KCd2Hg2Sb3 in #166 / GGA-PBEsol / electronic density of states near the Fermi level (within about 0.2 eV): 0.158 states/eV per atom
YRuPO in #129 / r²SCAN / electronic density of states near the Fermi level (within about 0.2 eV): 0.279 states/eV per atom
TiHfCN in #123 / PET-OMAD-S (machine-learned potential) / compression modulus: 253 GPa
Pb2CdSnTe4 in #44 / MS-B86bl (remark: doubtful: it includes the strain energy of another functional's geometry) / energy per atom referenced to the P4mm-ordered phase with 29% unlike pairs: -1.557 meV atom⁻¹
PtTe2 in #205 / r²SCAN+D3(BJ) / density ρ: 10.34 g/cm3 / average nearest-neighbor distance ⟨dNN⟩: 2.723 angstrom / unit-cell edge length a: 6.614 angstrom / minimum distance from Pt to any other atom: 2.723 angstrom [experimental value: PtTe2 (moncheite, P-3m1): density = 10.16 g/cm³]
Ta7Pd6 in #166 / HSE12s / electronic density of states near the Fermi level (within about 0.4 eV): 0.701 states/eV per atom
La2AlInO6 in #148 / SevenNet-0 (machine-learned potential) / compression modulus: 148 GPa
ordered Cd0.75Hg0.25Te in #25 / evGW0@r²SCAN / calculated VBM–CBM gap: 1.02 eV [experimental value: Cd0.75Hg0.25Te (alloy, F-43m): optical gap = 1.15 eV (film, electrodeposited as x = 0.72, annealed at 300 C with Hg loss, optical absorption)]
Ti2Fe2Rh2GaAl in #115 / HISS / calculated VBM–CBM gap: 1.60 eV
CsSrBiBr6 in P-31c, on the lattice of CsCaBiBr6 / PBEsol+D3(BJ) / calculated VBM–CBM gap: 3.79 eV
V5CuOs4 in P4/mmm / PET-OMat-S (machine-learned potential) / elastic stiffness constant C44: 124.6 GPa / Poisson's ratio (Hill): 0.329 / longitudinal wave velocity of the polycrystalline aggregate: 5.276 km s⁻¹ / transverse elastic wave velocity in the polycrystal: 2.666 km s⁻¹ / Debye temperature derived from elastic moduli: 372.6 K
Th4N2Bi2SO in #21 / sX-LDA / calculated VBM–CBM gap: 0.30 eV
W2CoNi2Si4 in #156 / DFT-LDA / electronic density of states near the Fermi level (within about 0.2 eV): 0.321 states/eV per atom
IrCr2SbO8 in #65, -0.75% [001] uniaxial strain / r²SCAN (remark: doubtful) / electronic density of states near the Fermi level (within about 0.4 eV): 0.209 states/eV per atom / spin polarization P close to the Fermi level: 85.44 % / maximum site-projected spin moment: 2.641 μ_B / total energy per atom referenced to zero strain: 0.807 meV atom⁻¹ / uniaxial stress (+ tensile, − compressive): -3.076 GPa
Zr2Ni4GaSb in #164 / MACE-MPA-0 (machine-learned potential) / compression modulus: 156 GPa
La3RhSe2 in #139 / HSEsol+SOC / V/N: 27.1 A^3/atom
Cu3Co5 in #25 / BEEF-vdW / electronic density of states near the Fermi level (within about 0.2 eV): 0.895 states/eV per atom / spin polarization P close to the Fermi level: -64.31 % / maximum site-projected spin moment: 1.635 μ_B
Mo2FeGaN in #123 / r²SCAN / density ρ: 8.675 g/cm3 / average nearest-neighbor distance ⟨dNN⟩: 2.131 angstrom / unit-cell edge length a: 4.104 angstrom / c lattice constant: 3.766 angstrom / mean distance d_avg of the 2 nearest atoms from the Mo site: 2.052 angstrom
BaFeSO6 in #149 / HSE / magnetization M: 0.22 Bohr magnetons per atom
Au3Pt4Si in #123, P = 9 GPa / r²SCAN (remark: doubtful) / unit-cell edge length a: 2.868 angstrom / c lattice constant: 14.74 angstrom
Co5Al in #189 / PET-OMat-S (machine-learned potential) / G_VRH: 72.75 GPa / Hill Young's modulus EH: 191.4 GPa / elastic stiffness constant C11: 277.1 GPa / elastic stiffness constant C12: 152.1 GPa / elastic stiffness constant C13: 92.32 GPa / elastic stiffness constant C33: 326.1 GPa
La3LuIn4 in #123 / PET-OMat-S (machine-learned potential) (remark: without LO-TO splitting) / highest Γ-point phonon frequency: 116 cm⁻¹
Mn3Pt4Ni in #65, +1.2% [100] uniaxial strain / GGA-PBEsol / electronic density of states near the Fermi level (within about 0.4 eV): 0.895 states/eV per atom / maximum site-projected spin moment: 3.479 μ_B / total energy per atom referenced to zero strain: 1.181 meV atom⁻¹ / uniaxial stress (+ tensile, − compressive): 2.397 GPa
ordered Hf0.75Zr0.25Fe2 in #160 / PET-OMat-S (machine-learned potential) / formation enthalpy: -0.31 eV per atom
C7H4Cl2O in #4, +1.5% (001) biaxial strain / r²SCAN+D3(BJ) / electron effective mass: 3.37 mₑ
C16H10ZnN4O2 in #2 / HSE06+D3 / V/N: 10.0 A^3/atom
RuCo3GeSi3 in R3 / GGA-PBEsol / formation enthalpy: -0.58 eV per atom
HfZrTiSe6 in P312, +0.5% biaxial strain in the (0001) plane / r²SCAN+D3(BJ) / V/N: 24.4 A^3/atom
RbKC2O2 in #63, -1.5% [010] uniaxial strain / r²SCAN (remark: doubtful) / hole effective mass (harmonic mean over directions): 2.548 mₑ
FePb2C6As6 in #162 / HISS / electronic density of states near the Fermi level (within about 0.4 eV): 0.337 states/eV per atom
SrPr2Sc2O7 in #139 / GGA-PBEsol / V/N: 13.7 A^3/atom
Ga5N2P2Sb in #119 / PET-OMat-S (machine-learned potential) / G_VRH: 40.77 GPa / Hill Young's modulus EH: 105.0 GPa / elastic stiffness constant C11: 138.9 GPa / elastic stiffness constant C12: 56.59 GPa / elastic stiffness constant C13: 58.48 GPa / elastic stiffness constant C33: 118.5 GPa